{"formula": "orthorhombic Ge2Sn4SiC", "sg": "Amm2", "case": "+1.6% uniaxial strain along [100]", "xc": "HISS", "remark": "without LO-TO splitting", "highest phonon wavenumber at q = 0 (without LO–TO splitting) [1/cm]": 540}
{"formula": "Hf3Al2B4", "sg": "R32", "case": "-1.6% uniaxial strain along [1-100]", "xc": "GGA-PBEsol", "remark": "without LO-TO splitting", "highest phonon wavenumber at q = 0 (without LO–TO splitting) [1/cm]": 783}
{"formula": "CdHgZn2S4", "sg": "R3m", "xc": "SevenNet-0 (machine-learned potential)", "remark": "without LO-TO splitting", "highest phonon wavenumber at q = 0 (without LO–TO splitting) [1/cm]": 303}
{"formula": "rhombohedral Mo3Co3Al2", "sg": "R32", "xc": "GGA-PBEsol", "remark": "without LO-TO splitting", "highest phonon wavenumber at q = 0 (without LO–TO splitting) [1/cm]": 337}